DFT results

Task: estimate the r2SCAN result for FeSi-type cobalt monosilicide.
Answer: volume 10.5 Å³/atom